Computed values

[PBEsol] monoclinic SrCa4CdS6 [C2/m] (remark: without LO-TO splitting): highest zone-center phonon = 269 cm⁻¹
[r2SCAN+rVV10] cubic CrSnO4 [P2_13]: volume = 13.9 Å³ per atom